At the r2SCAN level, CmNbO4 (P2/c) shows a mean Bader basin volume (Cm) of 16.2 Å³, a mean Bader basin volume (Nb) of 9.5 Å³ and a mean Bader basin volume (O) of 13.1 Å³.

At the r2SCAN level, LaNi₃Cu₂ (Cmmm) shows a mean Bader basin volume (La) of 19.8 Å³, a mean Bader basin volume (Ni) of 13.2 Å³ and a mean Bader basin volume (Cu) of 13.6 Å³.

According to r2SCAN, Sc₄AgAl₃ (Pmmm) has a mean Bader basin volume (Sc) of 12.5 Å³, a mean Bader basin volume (Ag) of 26.9 Å³ and a mean Bader basin volume (Al) of 26.4 Å³.

According to r2SCAN, KTl₃Mo₂O₈ (P3̄m1) has a mean Bader basin volume (K) of 18.8 Å³, a mean Bader basin volume (Tl) of 30.2 Å³, a mean Bader basin volume (Mo) of 11.0 Å³ and a mean Bader basin volume (O) of 17.3 Å³.

At the r2SCAN level, VNi₄Pd₂ (P1) shows a mean Bader basin volume (V) of 9.3 Å³, a mean Bader basin volume (Ni) of 11.3 Å³ and a mean Bader basin volume (Pd) of 15.0 Å³.

According to r²SCAN+rVV10, C₁₅H₉NO₂ (P1̄) has a mean Bader basin volume (C) of 9.7 Å³, a mean Bader basin volume (H) of 6.3 Å³, a mean Bader basin volume (O) of 17.3 Å³ and a mean Bader basin volume (N) of 15.6 Å³.

At the r2SCAN level, Tb2Pt7In16 (Cmmm) shows a mean Bader basin volume (Tb) of 18.1 Å³, a mean Bader basin volume (Pt) of 25.1 Å³ and a mean Bader basin volume (In) of 20.7 Å³.

According to r²SCAN+rVV10, BaLaPtTe₃ (Cmcm) has a mean Bader basin volume (Ba) of 28.0 Å³, a mean Bader basin volume (La) of 22.4 Å³, a mean Bader basin volume (Pt) of 26.7 Å³ and a mean Bader basin volume (Te) of 39.1 Å³.

According to r2SCAN, LiTaO₃ (R3m) has a mean Bader basin volume (Li) of 4.0 Å³, a mean Bader basin volume (Ta) of 9.2 Å³ and a mean Bader basin volume (O) of 16.0 Å³.

At the r2SCAN level, CrRhZnGa (F4̄3m) shows a mean Bader basin volume (Cr) of 11.4 Å³, a mean Bader basin volume (Rh) of 18.2 Å³, a mean Bader basin volume (Zn) of 11.9 Å³ and a mean Bader basin volume (Ga) of 13.3 Å³.

At the r2SCAN level, RbSc(SeO3)2 (P63mc) shows a mean Bader basin volume (Rb) of 25.5 Å³, a mean Bader basin volume (Sc) of 8.4 Å³, a mean Bader basin volume (Se) of 16.0 Å³ and a mean Bader basin volume (O) of 16.0 Å³.

At the r2SCAN level, Ba₄AuIn₂ (I4/mmm) shows a mean Bader basin volume (Ba) of 34.5 Å³, a mean Bader basin volume (Au) of 49.8 Å³ and a mean Bader basin volume (In) of 47.3 Å³.